Simulation summary

We ran r2SCAN+rVV10//rev-vdW-DF2 on the surface reaction RhO(CH2CHCHCH2)_ads → Rh(CH2CHCHCH2)_ads + O_ads on single-crystal Rh(100) (remark: this method puts whole depositions too far uphill) and found that its energy change of the surface reaction, each species adsorbed on its own is -0.01 eV.

We ran optB88-vdW//rev-vdW-DF2 on the decomposition of *HCOOH to *HCO and *OH on CO-modified Ir(111) (CO coverage 3.9 nm⁻²) (1.03 nm² cell) (remark: not checked against measurements) and found that its energy change of the surface reaction, each species adsorbed on its own is 0.33 eV.

When the reaction BCl3(g) → BCl2* + Cl* (dissociative adsorption) at the two atoms of the upper terrace's last dimer (bare Si and bare Si) on otherwise H-passivated Si(001)-2×1 surface with rebonded SB steps (4.73 nm² cell) is calculated with HSE06-D3(BJ)//r2SCAN+rVV10 with a ωB97M-V cluster correction (remark: not checked against measurements; a bare dimer is flat rather than buckled in some state), the ΔE_rxn from the separated reactants to the product is -2.48 eV.

We ran RPBE//rev-vdW-DF2 on the bond-breaking step SiF2CH3* → CH3* + SiF2* on C54-TiSi2(131) (a < b < c) terminated in Si/Ti (remark: not checked against measurements) and found that its energy change of the surface reaction, each species adsorbed on its own is 0.28 eV.

When the reaction H* + H* → H2(g) (recombinative desorption) at two neighbouring top atoms (Ga-H and Ga-H) on H-covered Al0.5Ga0.5N(0001) (H on three top atoms in four, 1.02 nm² cell) is calculated with r2SCAN+rVV10 (remark: not checked against measurements; one random arrangement of the alloy), the ΔE_rxn (to separated products) is 2.37 eV, the reaction energy excluding product desorption is 2.01 eV and the energy required to desorb the gaseous product is 0.37 eV.

We ran rev-vdW-DF2//r2SCAN+rVV10 on the etch step (*Si)SiH3 → *SiH + SiH2(g) (SiH2 leaving; once the site has reacted with 2 H2) on H/Si0.5Ge0.5(100)-(2×1) at a coverage of one H on each dimer atom (at the Si that starts bonded to H at 1.48, H at 1.49, H at 1.49 and Si at 2.35 Å, whose 1.48 Å bond breaks, whose 2.35 Å bond breaks, 1.22 nm² cell) (remark: r2SCAN+rVV10 missed its lab check on desorption; may include the relief of strain in an etched pit; one random arrangement of the alloy) and found that its reaction energy for infinitely separated products is 2.65 eV.

When the elementary step Si2H6* → SiH3SiH2* + H* on I-covered Mo(321) with 6.3 preadsorbed I atoms per nm² (1.11 nm² cell) is calculated with r2SCAN+rVV10//rev-vdW-DF2 (remark: not checked against measurements; the layer rearranges into a higher form than its reference, and a lower one may exist; an adsorbate has partly split; an adsorbed state may be short-lived; it may split as it lands), the energy change of the surface reaction, each species adsorbed on its own is -0.95 eV.

When the reaction NMe2* + H* → HNMe2 (ligand's removal by adsorbed hydrogen; following HNMe2 → NMe2* + H*) on bare W(110) surface (1.13 nm² cell) is calculated with RPBE//r2SCAN+rVV10 (remark: not checked against measurements), the reaction energy ΔE_r to the isolated products is 1.04 eV.